DFT (PBE) gives the (11-20) facet of rhombohedral MgCaS₂ (R-3m, #166) (7.7 Å slab) a theoretical bandgap of 2.30 eV.

DFT (PBEsol) gives the (110) surface of AgCuNiSn (F-43m) (6.5 Å film) (remark: doubtful) a density of states N(E) averaged over approximately EF ± 0.2 eV of 0.427 states/eV per atom.

PBE0@PBE predicts that the (100) facet of α-KHF₂ (5.6 Å slab) has a theoretical smallest direct gap of 9.815 eV.

PBE+D3(BJ) gives triclinic Re₃Te₂Se₂Br (P-1, #2) an electron effective mass m* of 1.05 m₀.

RPBE gives Pd2GeSi (P21) a density of states N(E) averaged over approximately EF ± 0.2 eV of 0.303 states/eV per atom.

DFT (PBEsol) gives the (111) facet of L12 Al₃Sc (7.1 Å slab) a mean nearest-neighbour (NN) spacing of 2.832 Å, a film thickness (nucleus to nucleus) of 4.915 Å and a shortest interatomic distance d_min of 2.819 Å.

r2SCAN meta-GGA gives the (010) facet of monoclinic MoNbZr₂C₄ (C2/m, #12) (4.8 Å slab) a theoretical bandgap of 0.00 eV.

Measurements on Si0.5Ge0.5 (alloy, amorphous) find an optical gap of 1.43 eV (film, hydrogenated a-Si,Ge:H, about 50 at.% Ge, magnetron sputtered, Tauc plot). DFT (PBE) predicts that wurtzite SiGe (P63mc) has a theoretical bandgap of 0.37 eV.